{"formula": "AgAlO2", "sg": "P63/mmc", "xc": "r2SCAN", "heat of formation [eV per atom]": -2.2}
{"formula": "Ag3CuAl2", "sg": "P3m1", "xc": "HSE06", "remark": "doubtful: it includes the strain energy of another functional's geometry", "heat of formation [eV per atom]": 0.0}